DFT results

half-Heusler LuPtBi / DFT-PBE (remark: without LO-TO splitting) / maximum zone-center phonon frequency (no LO-TO splitting) 120 cm⁻¹
Rh3Al4 (Cm) / MACE-MPA-0 (machine-learned potential) (remark: without LO-TO splitting) / maximum zone-center phonon frequency (no LO-TO splitting) 352 cm⁻¹